Computed values

With ωB97M-V/SMD//B3LYP-D4, we obtain for the second transition state in the aqueous oxidation of the Si-H bond of Si(SiH3)3-H (a cluster model of silicon) by H2O2 (2 further explicit waters, etchant at 1 mol/L, multistep oxidation; at this point: H-O forms, Si-H breaks and O-O breaks) a Wiberg bond index of the Si–H bond to the leaving group of 0.70, a partial charge on the central Si from IAO population analysis of 0.35 e and an intrinsic atomic orbital (IAO) charge of the departing hydrogen of -0.11 e.
With HSE, we obtain for Mn in an interstitial position in w-indium nitride (remark: this charge state isn't settled) a Mn–N nearest-neighbour bond length for charge +2 of 2.07 angstrom.
With r²SCAN, we obtain for Na migration by the vacancy mechanism in wurtzite BeO [P63mc] (path: the lowest for long-range travel within one plane, on Be's site, paired with a vacancy of Be, charge -3) (remark: the pair may not be bound; a rival form or path lies close; not checked against measurements) an energy barrier to migration with the cell volume changed hydrostatically by -1.5% of 1.956 eV, an energy barrier to migration with the cell volume changed hydrostatically by +1.5% of 1.868 eV, a diffusion barrier at -2% equibiaxial strain in the (001) plane of 2.111 eV, a diffusion barrier at +2% equibiaxial strain in the (001) plane of 1.716 eV, a minimum hopping barrier among orientations at ε = -1% under uniaxial stress σ ∥ [100] of 1.910 eV and a minimum hopping barrier among orientations at ε = +1% under uniaxial stress σ ∥ [100] of 1.825 eV.
With r2SCAN+rVV10, we obtain for initially bare α-Al2O3(1-102), after replacing 8.2 O per nm² by 2 F each (1.22 nm² cell) (remark: a rebuilt layer, which a real surface needn't reach) a vacuum level shift relative to the unmodified surface, referenced to the electrostatic potential deep in the slab of 2.19 eV.
Calculations on the complex formed by H in an interstitial position and Zn on the Sn site in cassiterite (tin dioxide) (charge -1, C1 symmetry, local vibrational mode: the 2nd highest of 2, a bend or wag of H across its bond to O) with r²SCAN yield a KE(defect H)/KE(mode) of 0.93, a modal KE fraction (O neighbour, 0.98 Å from defect H) of 0.06 and an inclination to the c axis of the motion of the hydrogen atom in the defect of 69 deg.
Calculations on wurtzite ZnO with Hf on 2.08% of the cation sites and compensating vacancies on 2.08% of the cation sites (stress-free, one quasi-random Zn46HfO48 cell) with HSE06 on r2SCAN+rVV10 geometries (remark: this method missed its lab check) yield a theoretical band-gap energy (counting any defect levels) of 2.33 eV.
With r²SCAN, we obtain for diffusion of H along the Rh(111)–TaN(0001) coincidence boundary, with N-terminated WC-type TaN (lattices matched 16:13 by surface cells, in-plane rotation 13.9°, TaN lattice strained to fit by 1.5% and 1.5%) (remark: this method missed its lab check; an idealized interface) a segregation energy, E_seg, with respect to the most stable bulk site in Rh (negative for attraction) of -0.19 eV.
With PBEsol (partly with r2SCAN force constants) + T-matrix and Boltzmann transport, we obtain for Ta in an interstitial position in c-boron phosphide (q = +1, without phonon-carrier scattering) (remark: the same calculation in r2SCAN missed its lab check on dopants that give free carriers; rough, as it's largely extrapolated to long waves; from a small supercell, whose images affect the defect strongly) a κ_ph (T = 300 K, n_def = 1 × 10²¹ cm⁻³) of 20.2 W/(m K).
Calculations on the XeF₂/MgO(100) adsorption system with a bare substrate (non-dissociative adsorption, θ = 0.71 nm⁻²) with RPBE-D3//r2SCAN+rVV10 (remark: not checked against measurements; at best metastable, as a reacted form is lower in r2SCAN+rVV10) yield an adsorption energy (negative if bound) of -0.43 eV.
With r2SCAN with half a core hole, we obtain for an O atom (neighbours Ga at 1.88 Å (which has 3 O), In at 2.07 Å (5 O), In at 2.10 Å (6 O); 2.94 Å from the defect) at an O vacancy (charge 0; the missing O was bonded to 2 In, 1 Ga and 1 Zn; nearest metals Ga at 1.4 Å, In at 2.0 Å, In at 2.2 Å, Zn at 2.6 Å and Ga at 3.2 Å) in amorphous In-Ga-Zn oxide (In:Ga:Zn = 3:1:1) (remark: such values missed their lab check; a learned potential made the glass; it may ionize in a larger cell) a chemical shift of the O K absorption edge onset vs. the same atom with the defect absent of -0.82 eV and a ΔE_centroid (O K-edge XAS, relative to the same atom without the defect) of -0.02 eV.
Calculations on the gas-phase dissociation Sn(OH)(iPr-amd) → Sn(OH) + iPr-amd (iPr-amd: N,N'-diisopropylacetamidinato) with B2GP-PLYP-D3(BJ)//ωB97X-D3(BJ) (remark: not checked against measurements) yield a ΔE_diss(0 K) of 3.78 eV.
With r2SCAN with half a core hole, we obtain for an O atom (neighbours Zn at 2.03 Å (which has 5 O), In at 2.20 Å (5 O), In at 2.23 Å (5 O), In at 2.32 Å (6 O)) in a-InZnO (In:Zn = 5:1) (quenched sample no. 4, free of defects, convolved with a 1 eV broadening function, energies calibrated on the observed peak of ZnO) (remark: such values missed their lab check; a learned potential made the glass) a rising-edge energy at 0.25 Mb in the O K-edge absorption spectrum of 530.85 eV, an O K-edge XAS centroid (528–548 eV) of 538.16 eV, a location of the 1st of 4 maxima in the O K-edge absorption cross-section of 532.8 eV, an absorption peak position E_peak at the O K edge (peak 2 of 4) of 535.6 eV, a photon energy at the 3rd of 4 O K-edge absorption maxima of 538.9 eV and an E_peak (O K-edge XAS, peak 4 of 4) of 542.2 eV.
With a mean-field microkinetic model on r2SCAN+rVV10//rev-vdW-DF2 (worse than guessing on published processes), we obtain for thermal Ru ALD (Ru(cymene)(CHD) + N₂H₄) on Ru(101̄1) (doses: 10 Pa for 2 s then 100 Pa for 10 s, with 5 s purges, chd: 1,3-cyclohexadiene, cymene: p-cymene) (remark: this model missed its lab check; the model has no sink for the precursor's carbon, so any that stays limits growth; no growth of Ru, with solid C favoured; that may be false, as this functional puts deposition too far uphill) a net growth per cycle of ruthenium at a deposition temperature of 100 °C of 0.00 atoms/nm², a net growth per cycle of ruthenium at a deposition temperature of 200 °C of 0.00 atoms/nm² and a net growth per cycle of ruthenium at a deposition temperature of 300 °C of 0.00 atoms/nm².
With HSE06 on r2SCAN geometries, we obtain for an O atom (bonded to 4 In; 2.41 Å from the defect) at interstitial H (charge +1; as a hydroxyl; nearest metals Ga at 2.2 Å, Ga at 2.5 Å, In at 2.7 Å, In at 2.8 Å and Ga at 2.8 Å) in amorphous In-Ga oxide (In:Ga = 2:1) (remark: such values missed their lab check; a learned potential made the glass) a C_Q (e²qQ/h) of ¹⁷O of 2.71 MHz.
Calculations on an O atom (bonded to 2 In and 1 Ga; 2.21 Å from the defect) at interstitial H (charge +1; as a hydroxyl; nearest metals Ga at 2.5 Å, In at 2.6 Å, In at 2.8 Å, In at 2.8 Å and In at 3.1 Å) in amorphous In-Ga-Zn oxide (In:Ga:Zn = 2:3:1) with LAK on r2SCAN geometries (remark: such values missed their lab check; a learned potential made the glass) yield a C_Q (e²qQ/h) of ¹⁷O of 3.09 MHz.
Calculations on SiHCl₃* → SiHCl₂* + Cl*, Ni/Si-terminated NiSi(111), 1.3 iPr-amd nm⁻² precoverage (1.54 nm² cell, iPr-amd: N,N'-diisopropylacetamidinate) with rev-vdW-DF2 (remark: a lower path, on which other bonds change too, may exist) yield a d_TS(Si-Cl), breaking bond of 2.50 angstrom, a rigid-slab imaginary frequency at the first-order saddle point, given as a positive number of 167 cm^-1, a total net Bader charge of the adsorbed species in the TS geometry of -0.57 e and a ZPVE correction to the forward barrier height of -0.10 eV.
With spin-polarized r2SCAN+rVV10 on geometries relaxed without spin, we obtain for (0001)-oriented wurtzite AlN between short-circuited (110)-oriented TiC electrodes (thickness 8 cation planes, NaCl-type TiC strained to the film, monodomain) (remark: the same calculation in r2SCAN+rVV10 missed its lab check; an electrode reconstructed; an interface reacted; includes any change in the interface's bonding) a change in electron barrier height on polarisation reversal (pointing away from the electrode minus towards it) of 0.37 eV.
With DD-RSH-CAM, we obtain for Bi on the Al site in magnesium aluminate spinel [Fd3̄m, No. 227] a Bi–O nearest-neighbour bond length for charge -2 of 2.29 angstrom, a Bi displacement from the ideal lattice site, charge state -2 of 0.01 angstrom, a Bi–O nearest-neighbour bond length for charge -3 of 2.40 angstrom, a Bi displacement from the ideal lattice site, charge state -3 of 0.01 angstrom, a Bi–O nearest-neighbour bond length for charge -4 of 2.48 angstrom and a Bi displacement from the ideal lattice site, charge state -4 of 0.03 angstrom.
With ωB97M-V//ωB97X-D3(BJ), we obtain for the reactant adduct in the vapor-phase protolysis step Al(CH₃O)₂(CH₃) + CH₃OH → Al(CH₃O)₃ + CH₄ (multiplicity = 1) (remark: not checked against measurements) a H − H(separated reactants) at 298 K of -89.2 kJ mol⁻¹.
Calculations on the etch step *Zn + *SH + HCl(g) + H2O(g) → *Zn-Cl + H2O(g) + H2S(g) (HCl turning SH into H2S, with H2O as the proton's relay) on sphalerite-structure ZnS(110), one H₂S for every top Zn, with one third split into SH plus H (1.22 nm² slab cell) with transition-state theory on r2SCAN+rVV10 (remark: not checked against measurements; the reference surface relaxed to a lower form) yield a common logarithm of the elementary-step rate constant in s⁻¹ at 25 °C, referenced to the adsorbed state of 2.8, a common logarithm of the elementary-step rate constant in s⁻¹ at 250 °C, referenced to the adsorbed state of 7.6 and a common logarithm of the elementary-step rate constant in s⁻¹ at 600 °C, referenced to the adsorbed state of 10.2.
With r²SCAN, we obtain for an O atom (bonded to 2 In and 2 Zn; 2.87 Å from the defect) at an O vacancy (charge +2; the missing O was bonded to 1 In and 2 Ga; nearest metals In at 2.2 Å, Ga at 2.4 Å, Ga at 2.8 Å, Ga at 2.9 Å and Zn at 3.0 Å) in amorphous In-Ga-Zn oxide (In:Ga:Zn = 1:3:2) (remark: such values missed their lab check; a learned potential made the glass) a C_Q (e²qQ/h) of ¹⁷O of -1.84 MHz and an EFG tensor asymmetry of 0.39.
With PBEsol ΔSCF on r2SCAN geometries, we obtain for Sc on Zr's site next to a vacancy of O in monoclinic ZrO2 [P21/c] (charge +1, on the O site with 3 Zr at 2.05 to 2.16 Å, atom: O with 2 Zr at 2.01 to 2.12 Å and 1 Sc at 2.14 Å, 2.1 Å from the defect) (remark: such values missed their lab check) a ΔE_B(O 1s) relative to the same site in the perfect lattice of 0.19 eV and a ΔE_B(O 1s) relative to the perfect-crystal O site average of -0.04 eV.
With HSE, we obtain for Mg on the Si site in zircon-type hafnium silicate (remark: this charge state isn't settled) a Mg–O nearest-neighbour bond length for charge +3 of 1.92 angstrom and a Mg displacement from the ideal lattice site, charge state +3 of 1.82 angstrom.
With r²SCAN, we obtain for Pt diffusion via vacancies in trinickel silicide [Pm3̄m, No. 221] (replacing nickel, with a nickel-site vacancy as its partner) a Bader charge of Pt in the lowest-energy configuration of -1.09 e, a local magnetic moment on Pt in the most stable configuration of 0 μB, a defect relaxation volume in the ground state of 2.6 Å³, a shortest Pt–Si interatomic distance in the most stable configuration of 2.43 angstrom and a shortest Pt–Ni interatomic distance in the most stable configuration of 2.49 angstrom.